BeAlF5 (space group P321); r2SCAN, of the electrons alone, at long wavelengths; linear birefringence: 0.006; RI: 1.338
La2SiO4I2 (space group P21/c); r2SCAN, of the electrons alone, at long wavelengths; linear birefringence: 0.091; RI: 1.965
TlScTe2 (space group R-3m); r2SCAN, of the electrons alone; linear birefringence: 0.116; RI: 3.323
K2SiSb2 (space group Ibam); r2SCAN, of the electrons alone, at long wavelengths; linear birefringence: 0.810; RI: 2.655